* Zn2Al3GaSe8 (R-3m): GAM Hill-averaged shear modulus G_H 28.19 GPa, modulus of elasticity (Hill average) 72.25 GPa, highest phonon frequency at q = 0 for the cell used in the calculation 331.3 cm-1, mixing enthalpy with respect to Fd-3m ZnGa2Se4 and Fd-3m ZnAl2Se4 1.916 meV atom⁻¹, Poisson's ratio (Hill) 0.281, v_L (polycrystal) 4.422 km s⁻¹
* HfPd3Al2 (P-3m1): SevenNet-0 (machine-learned potential) Hill-averaged shear modulus G_H 22.63 GPa, modulus of elasticity (Hill average) 64.87 GPa, stiffness matrix element C11 219.5 GPa, stiffness matrix element C12 156.4 GPa, stiffness matrix element C13 135.9 GPa, stiffness matrix element C33 181.6 GPa
* orthorhombic Zr8Au4Zn3Hg (No. 71): PET-OMAD-S (machine-learned potential) Hill-averaged shear modulus G_H 30.18 GPa, modulus of elasticity (Hill average) 83.31 GPa, highest phonon frequency at q = 0 for the cell used in the calculation 206.2 cm-1, mixing enthalpy with respect to I4/mmm Zr2AuZn and I4/mmm Zr2AuHg 2.145 meV atom⁻¹, Poisson's ratio (Hill) 0.380, v_L (polycrystal) 3.830 km s⁻¹
* orthorhombic Cs2MgBrCl3 (No. 71): revPBE0 Hill-averaged shear modulus G_H 7.34 GPa, modulus of elasticity (Hill average) 18.73 GPa, highest phonon frequency at q = 0 for the cell used in the calculation 264.9 cm-1, mixing enthalpy with respect to I4/mmm Cs2MgCl4 and I4/mmm Cs2MgBr4 13.99 meV atom⁻¹, Poisson's ratio (Hill) 0.277, v_L (polycrystal) 2.728 km s⁻¹
* tetragonal Co2CuAl4 (No. 139): MACE-MPA-0 (machine-learned potential) Hill-averaged shear modulus G_H 39.00 GPa, modulus of elasticity (Hill average) 105.6 GPa, stiffness matrix element C11 174.5 GPa, stiffness matrix element C12 85.46 GPa, stiffness matrix element C13 109.6 GPa, stiffness matrix element C33 132.6 GPa
* cubic WRh3 (No. 221): PET-OMAD-S (machine-learned potential) Hill-averaged shear modulus G_H 164.2 GPa, modulus of elasticity (Hill average) 415.5 GPa, stiffness matrix element C11 464.0 GPa, stiffness matrix element C12 210.0 GPa, stiffness matrix element C44 195.1 GPa, Poisson's ratio (Hill) 0.265
* CuNi2AlTe4 (I-4): PET-OMat-S (machine-learned potential) Hill-averaged shear modulus G_H 9.70 GPa, modulus of elasticity (Hill average) 27.58 GPa, highest phonon frequency at q = 0 for the cell used in the calculation 280.6 cm-1, mixing enthalpy with respect to I-42m Cu3AlTe4 and I-42m Ni3AlTe4 3.613 meV atom⁻¹, Poisson's ratio (Hill) 0.422, v_L (polycrystal) 3.508 km s⁻¹
* orthorhombic Ga5PSb4 (No. 44): PET-MAD-S 1.6 (machine-learned potential) Hill-averaged shear modulus G_H 33.51 GPa, modulus of elasticity (Hill average) 82.99 GPa, Poisson's ratio (Hill) 0.238, theoretical Vickers hardness (H_v, empirical model) 5.059 GPa, v_L (polycrystal) 4.275 km s⁻¹, transverse elastic wave velocity in the polycrystal 2.506 km s⁻¹
* Na2GaBO4 (I-4): MACE-MPA-0 (machine-learned potential) Hill-averaged shear modulus G_H 47.53 GPa, modulus of elasticity (Hill average) 121.8 GPa, stiffness matrix element C11 198.4 GPa, stiffness matrix element C12 40.77 GPa, stiffness matrix element C13 75.94 GPa, stiffness matrix element C33 93.67 GPa
* orthorhombic Y2Pt10AlGa3 (No. 38): PET-OMAD-S (machine-learned potential) Hill-averaged shear modulus G_H 67.58 GPa, modulus of elasticity (Hill average) 180.3 GPa, highest phonon frequency at q = 0 for the cell used in the calculation 314.5 cm-1, mixing enthalpy with respect to I4/mmm YPt5Al2 and I4/mmm YPt5Ga2 0.729 meV atom⁻¹, Poisson's ratio (Hill) 0.334, v_L (polycrystal) 4.156 km s⁻¹
* trigonal Fe3Co3Ni4 (No. 156): SevenNet-0 (machine-learned potential) Hill-averaged shear modulus G_H 55.74 GPa, modulus of elasticity (Hill average) 147.7 GPa, stiffness matrix element C11 192.8 GPa, stiffness matrix element C12 97.96 GPa, stiffness matrix element C13 93.63 GPa, stiffness matrix element C33 340.7 GPa
* monoclinic Li2BaCaBi2 (No. 12): HSE06 Hill-averaged shear modulus G_H 25.63 GPa, modulus of elasticity (Hill average) 60.72 GPa, Poisson's ratio (Hill) 0.184, v_L (polycrystal) 3.394 km s⁻¹, transverse elastic wave velocity in the polycrystal 2.111 km s⁻¹, Debye temperature derived from elastic moduli 224.7 K